Al3Fe2Mn, (101)-cut slab, about 8 Å thick ({310} on the underlying cubic axes), with In for the outermost Al
functional: DFT-HSE06
calculated bandgap energy: 0.00 eV

NaCaCoH6 (space group F-43m), (110) surface, 4.9 Å film
functional: DFT-r2SCAN
calculated bandgap energy: 2.87 eV

CoRuMgSi (110) (space group F-43m, #216), 6.2 Å film
functional: vdW-DF-cx
calculated bandgap energy: 0.00 eV

RaS2 (space group C2/c, #15)
functional: DFT-r2SCAN
calculated bandgap energy: 1.99 eV

Ga10PdLa2 (101) (space group I4/mmm, #139), 12.9 Å film
functional: WC
calculated bandgap energy: 0.00 eV

Au6PdMg (100) (space group I4/mmm, #139), 8.0 Å film
functional: DFT-HSE06
calculated bandgap energy: 0.00 eV

Ti2CF2 MXene, isolated sheet, 2 layers
functional: r2SCAN+D3(BJ)
calculated bandgap energy: 0.00 eV

HfZrMoGe2 (space group Cmmm)
functional: SCAN
calculated bandgap energy: 0.00 eV